DFT results

unsupported (001) thin film of I41/amd anatase TiO2 with a thickness of 6 metal-atom layers, 2×2 slab, coverage of 1 NH3 per 57 Å² on each face / r2SCAN+rVV10 (remark: not checked against measurements; sensitive to the arrangement of H) / magnitude of the difference between its faces' vacuum levels: 0.00 eV / change in ionisation energy from the bare film (from the bulk band edge, mean of both faces): 0.88 eV
m-HfO2 (-111) slab in vacuum (P21/c, 3 cation layers), 4 H2O adsorbed on each surface per 44 Å² cell / LDA on r2SCAN+rVV10 geometries (remark: not checked against measurements; some molecules are loosely bound and turn easily; sensitive to the arrangement of H) / magnitude of the difference between its faces' vacuum levels: 0.03 eV
a free-standing (112) film of 8 cation layers cut from tetragonal (P42/nmc) ZrO2, indexed on a 3.6 × 3.6 × 5.2 Å cell, with 3 H2O taken up on each face per 37 Å² cell / PBEsol on r2SCAN+rVV10 geometries (remark: not checked against measurements; it may have no barrier to the lower form; some molecules are loosely bound and turn easily; sensitive to the arrangement of H; only metastable) / magnitude of the difference between its faces' vacuum levels: 0.00 eV
m-Hf0.5Zr0.5O2 (001) slab in vacuum (P21/c, 6 cation layers), alternating Hf and Zr planes, 1 H2O adsorbed per 27 Å² cell on each surface / PBEsol on r2SCAN+rVV10 geometries (remark: not checked against measurements; sensitive to the arrangement of H) / magnitude of the difference between its faces' vacuum levels: 0.09 eV
substrate-free film of 10 cation layers cut parallel to (11-20) from a wurtzite-type GaN crystal (P63mc), 1 NH3 adsorbed on each surface per 29 Å² cell / r2SCAN+rVV10 (remark: not checked against measurements; sensitive to the arrangement of H) / magnitude of the difference between its faces' vacuum levels: 0.00 eV / change in ionisation energy from the bare film (from the bulk band edge, mean of both faces): -0.65 eV
free-standing θ-Al2O3(100) slab (C2/m) with 6 cation layers, 2×1 slab supercell, top and bottom each binding 2 HF per 33 Å² cell, (hkl) in the 11.8 × 2.9 × 5.6 Å setting / r2SCAN+rVV10 (remark: not checked against measurements; sensitive to the arrangement of H) / magnitude of the difference between its faces' vacuum levels: 0.00 eV / change in ionisation energy from the bare film (from the bulk band edge, mean of both faces): 0.07 eV
freestanding 6-cation-layer (-201) slab cleaved from bulk C2/m β-Ga2O3, 2×1 slab supercell, top and bottom each binding 1 NH3 per 45 Å² cell, (hkl) in the 12.2 × 3.0 × 5.8 Å setting / r2SCAN+rVV10 (remark: not checked against measurements; sensitive to the arrangement of H) / magnitude of the difference between its faces' vacuum levels: 0.04 eV / change in ionisation energy from the bare film (from the bulk band edge, mean of both faces): -2.93 eV